Simulation summary

With TPSS, we obtain for Hf₈Ga₂SiGe in P422 (remark: doubtful: it includes the strain energy of another functional's geometry) an energy of mixing from Hf4GaSi and Hf4GaGe in the I422 structure of -1.383 meV/atom.